First-principles data

1. MgZnS2 (space group P-4m2): Boltzmann equation in r²SCAN+rVV10 Wigner coherence term as a fraction of the total lattice thermal conductivity at 300 K (r2SCAN, Boltzmann transport) 0.54 %, maximum-to-minimum directional phonon thermal conductivity ratio at 300 K from vdW-corrected r²SCAN 1.24, κ_lat along the lowest-conductivity axis (T = 300 K, r2SCAN+rVV10) 15.45 W/m-K, mean relative phonon linewidth at 300 K (dispersion-corrected r2SCAN) 1.0 %, directionally averaged lattice thermal conductivity κL at 300 K from the r2SCAN phonon BTE 17.94 W/m-K
2. CaTa2O6 (space group Pnma): HSE06 static k value 40.6; vs experiment: CaTa2O6 (phase not stated): static permittivity 21.2 (ceramic, sintered at 1600 C)
3. monoclinic AlCu₂S₃ (space group #9): r²SCAN, at 300 K with vibrations V(300 K) from r2SCAN with phonon contributions 18.28 A^3/atom
4. GeO2 (space group Pa-3), (111) surface: r2SCAN ionisation energy 8.04 eV
5. monoclinic Ca₃Na₂I₈ (space group #12): G₀W₀@r²SCAN (with r²SCAN's spin-orbit coupling added) calculated direct QP gap (G₀W₀+SOC) 5.94 eV, calculated minimum direct gap minus fundamental gap from G0W0 with spin-orbit coupling 0.00 eV
6. rhombohedral Ag₃K₂RbP₂ (space group #166): AMSET without the carriers' screening of phonons (r²SCAN's bands fitted to HSE06's, with spin-orbit coupling) hole mobility at 600 K (AMSET) 7 cm²/Vs, p-type PF_max (AMSET, 600 K) 6.6 μW/(cm K²), Seebeck coefficient calculated with AMSET at 600 K and a hole concentration of 10¹⁹ cm⁻³ 430 μV K⁻¹, peak p-type ZT at 600 K with an assumed lattice thermal conductivity 0.32, second-best-axis μp at 600 K computed with AMSET 8 cm²/Vs, intrinsic hole–polar-phonon scattering rate at 600 K 272.9 per ps
7. rhombohedral Sc₂AsSe (space group #166): r2SCAN volume 20.5 A^3/atom
8. CuNpS2 (space group P21/c): r2SCAN volume 19.6 A^3/atom